DFT (PBEsol) predicts that Pt₇Mn (space group Cmmm, no. 65) has a D_calc of 19.96 g/cm^3, a mean NN distance of 2.715 Å, a lattice constant a of 5.479 Å, a lattice parameter b of 11.08 Å, a c-axis lattice parameter of 3.893 Å and a ⟨d_NN⟩ (Pt site, 12-fold coordination) of 2.758 Å.
AM05 gives NbKRb₂O₄ (space group I-42m, no. 121) a volume of 23.7 Å^3/atom.
r2SCAN meta-GGA gives V₄Ta₃Hf (space group P4/mmm, no. 123) a calculated bandgap of 0.00 eV.
r2SCAN+rVV10 gives Ni₂Se₃ (space group Cmcm, no. 63) (on the lattice of Pd2Se3) an optical transition energy (median) of 2.085 eV.